DFT results

rev-vdW-DF2 run on (101)-oriented alpha-cristobalite SiO2 with 4.9 surface NH2 sites per nm², band of the symmetric N-H stretch of weakly hydrogen-bonded NH2 bonded to Si (the lower in wavenumber of 2 such; 4 modes per cell), 1.6 nm² cell (remark: not checked against measurements; one of several forms of this termination) finished: IR intensity per cell with the field normal to the surface = 16 km/mol
GGA-PBEsol run on clean Si(111)-2×2 with adatoms, band of the antisymmetric Si-H stretch of SiH3 bonded to Si (2 modes per cell) at the reacting site after the step SiH4(g) → SiH3* + H* (at an adatom and the nearest rest atom (bare Si and bare Si)), 1.5 nm² cell (remark: not checked against measurements; the product may have lower forms; rough, from few k-points) finished: I_IR per cell (in-plane, x + y) = 320 km/mol
rev-vdW-DF2 run on (0001)-oriented β-Si3N4 with 6.0 NH2 and 6.0 NH surface species per nm², band of the C-O stretch of CO bonded to Mo (the higher in wavenumber of 2 such; one mode per cell) at the reacting site after the step Mo(CO)6 → Mo(CO)5* + CO, 1.5 nm² cell (remark: not checked against measurements; the product may have lower forms) finished: IR intensity per cell with the field normal to the surface = 110 km/mol